DFT results

Within PBEsol at r2SCAN's lattice, Na_Cd–Cl_Te in zinc blende CdTe (F-43m) (q = 0, C3v) (remark: the cell may be too small) is found to have a bond length Cl-Na (at the defect, 64-site cell, one k-point) of 2.727 Å.